Computed values

With LDA, we obtain for orthorhombic VWB4 (Pmmm, orthorhombic) (remark: doubtful: it includes the strain energy of another functional's geometry) a ΔE_mix vs. P6/mmm VB2 and P6/mmm WB2 of -8.182 meV atom⁻¹.
Calculations on hexagonal VW3B8 (P6/mmm, hexagonal) with r2SCAN-L (remark: doubtful: it includes the strain energy of another functional's geometry) yield a ΔE_mix vs. P6/mmm VB2 and P6/mmm WB2 of 4.326 meV atom⁻¹.